Calculated properties

Crystal; System; Theory; Remark; Result
AlCl3* → AlCl2* + Cl* on Ti-precovered, Al-terminated Al3Ti(110) (17.9 Ti/nm²); surface cell area 1.4 nm²; r2SCAN+rVV10//rev-vdW-DF2; "the same calculation in rev-vdW-DF2 missed its lab check on clean surfaces' barriers; the surface itself rearranges; the program warned about an electronic state"; "Ea,app (from the gas-phase reactant) -3.51 eV; change in apparent activation energy relative to the clean surface, both measured from the gas phase -1.65 eV"
the reaction Rh(CH2CHCH2)(CO)2* → Rh(CH2CHCH2)(CO)* + CO* on Al/Rh-terminated RhAl(110) precovered with 15.8 Rh per nm²; 1.01 nm² cell; optB88-vdW//rev-vdW-DF2; the same calculation in rev-vdW-DF2 missed its lab check on clean surfaces' barriers; "Ea,app (from the gas-phase reactant) -3.54 eV; change in apparent activation energy relative to the clean surface, both measured from the gas phase -0.91 eV"
conversion of adsorbed HCOOH to adsorbed HCOO plus adsorbed hydrogen on Ru(0001) covered beforehand by 0.6 p-cymene per nm²; 1.59 nm² cell, cymene: p-cymene; RPBE//rev-vdW-DF2; any barrier to entering the layer is left out; Ea,app (from the gas-phase reactant) 0.25 eV
the reaction AlH3(N(CH3)3)* → AlH2(N(CH3)3)* + H* on Mo(110) precovered with 3.6 N(CH3)2 per nm²; 1.12 nm² cell; r2SCAN+rVV10//rev-vdW-DF2; "the same calculation in rev-vdW-DF2 missed its lab check on clean surfaces' barriers; the layer rearranges into a higher form than its reference, and a lower one may exist"; "Ea,app (from the gas-phase reactant) -2.61 eV; change in apparent activation energy relative to the clean surface, both measured from the gas phase 1.27 eV"
the reaction Co(CH2CHCH2)(CO)3* → Co(CH2CHCH2)(CO)2* + CO* on Co/Si-terminated CoSi(100) precovered with 15.4 H per nm²; 1.56 nm² cell; r2SCAN+rVV10//rev-vdW-DF2; "the same calculation in rev-vdW-DF2 missed its lab check on clean surfaces' barriers; the slab's lower magnetic state isn't used"; Ea,app (from the gas-phase reactant) -0.49 eV
CH3CH2I* → C2H5* + I*, Rh(111), 2.5 Me-amd nm⁻² precoverage; 1.57 nm² cell, Me-amd: N,N'-dimethylacetamidinate; r2SCAN+rVV10//rev-vdW-DF2; "the same calculation in rev-vdW-DF2 missed its lab check on clean surfaces' barriers; any barrier to entering the layer is left out; the slab's lower magnetic state isn't used"; Ea,app (from the gas-phase reactant) -0.94 eV
reaction Ti(N(CH3)2)2Cl2* → Ti(N(CH3)2)Cl2* + N(CH3)2* on Al-terminated γ-TiAl(110) precovered with 17.5 Al per nm²; surface cell area 1.37 nm²; RPBE//rev-vdW-DF2; -; "Ea,app (from the gas-phase reactant) 0.71 eV; change in apparent activation energy relative to the clean surface, both measured from the gas phase 0.58 eV"
dissociation of adsorbed AlH(CH3)2 into adsorbed Al(CH3)2 and H on Al/Ir-terminated IrAl(110) at a preadsorbed Ir coverage of 15.6 nm⁻²; surface cell area 1.02 nm²; optB88-vdW//rev-vdW-DF2; the same calculation in rev-vdW-DF2 missed its lab check on clean surfaces' barriers; Ea,app (from the gas-phase reactant) -2.86 eV